At the MACE-MPA-0 (machine-learned potential) level, a Sb atom occupying a Se lattice site (SbSe) in Al2MgSe4 (#121) (substituted fraction x = 1/20) shows a substitution energy of 2.36 eV.
At the PET-MAD-S 1.6 (machine-learned potential) level, an Ir atom occupying a Pt lattice site (IrPt) in LaPdPt2Si2 (#12) (substituted fraction x = 1/8) shows a substitution energy of 0.26 eV.
At the r2SCAN+rVV10 level, an Al atom occupying a Pt lattice site (AlPt) in BaPtSr (#216) (substituted fraction x = 1/8) (remark: doubtful) shows a substitution energy of 2.40 eV.
At the HSE06 level, Li substituting for Ag in BaAgTeF (P4/nmm) (1 in 8) (remark: doubtful: it includes the strain energy of another functional's geometry) shows a substitution energy of -1.47 eV.
At the LDA level, a Cd atom occupying an Al lattice site (CdAl) (4-fold site) in Al2Ca2O5 (#46) (substituted fraction x = 1/8) (remark: doubtful: it includes the strain energy of another functional's geometry) shows a substitution energy of 7.44 eV.
According to r2SCAN, a Sc atom occupying a Ca lattice site (ScCa) in Ca2GaNi3Si4 (#115) (substituted fraction x = 1/8) has a substitution energy of -0.65 eV.
At the r2SCAN level, a W atom occupying a Ti lattice site (WTi) in delta′-NTi2 (#141) (substituted fraction x = 1/20) shows a substitution energy of 1.79 eV.
According to r2SCAN+D3(BJ)-ATM, Se substituting for As (site 1 of 2) in Ga4As3Sb (Pmm2) (1 in 12) (remark: doubtful) has a substitution energy of 0.58 eV.
At the PBEsol level, a Cd atom occupying a Na lattice site (CdNa) in AsF6NaRb2 (#225) (substituted fraction x = 1/4) shows a substitution energy of 3.96 eV.
According to SevenNet-0 (machine-learned potential), boron substituting for zinc in LiNbO3-type ZnSnO3 (1-in-8 replacement) has a substitution energy of -0.68 eV.
At the r2SCAN-L level, an As atom occupying an Al lattice site (AsAl) (11-fold site) in δ-Al3Pd2 (#164) (substituted fraction x = 1/27) (remark: doubtful: it includes the strain energy of another functional's geometry) shows a substitution energy of 1.30 eV.
At the mBEEF level, W substituting for Ti in ZrTi2Mo (P4/mmm) (1 in 16) (remark: doubtful: it includes the strain energy of another functional's geometry) shows a substitution energy of 0.01 eV.